According to DFT-PBEsol, In4AlP5 (indium aluminum phosphide) in Cm (using the In4AlAs5 cell parameters) has a nearest-neighbor distance averaged over all atoms of 2.560 Å and a P-site bond length averaged over the 4 nearest neighbours of 2.601 Å. At the DFT-PBEsol level, NbMoN2 (niobium molybdenum nitride) in P-6 (-1.5% [11-20] uniaxial strain, lateral dimensions fixed) shows a nearest-neighbor distance averaged over all atoms of 2.029 Å, a shortest center-to-vertex distance in the Nb coordination polyhedron of 2.000 Å and a longest Nb–X distance (X = first-shell neighbor) of 2.142 Å. At the DFT-PBEsol level, PdSi (palladium silicide) in P213 (using the CoSi cell parameters) shows a nearest-neighbor distance averaged over all atoms of 2.336 Å and a Pd-site bond length averaged over the 13 nearest neighbours of 2.516 Å. At the DFT-r2SCAN level, Co4NiSi10 in Immm (+1.6% biaxial strain in the (001) plane, other dimensions held) shows a nearest-neighbor distance averaged over all atoms of 2.310 Å, a shortest center-to-vertex distance in the Co coordination polyhedron of 2.300 Å and a longest Co–X distance (X = first-shell neighbor) of 2.336 Å.